First-principles data

near-interface C dangling bond (three C–Si back bonds) in model 3 of polar-face 4H-SiC/SiO2 after F addition, d = 0.9 Å into 4H-SiC, interface 2: SiO2/C-face 4H-SiC(000-1)
functional: HISS
remark: one site in one model; one charge is only metastable; a lower structure may be missing; a nearby site is lower; a lower state of another sort isn't counted; the same calculation in HSE06 missed its lab check
0/-1 trap level above the valence band edge of 4H-SiC: 3.87 eV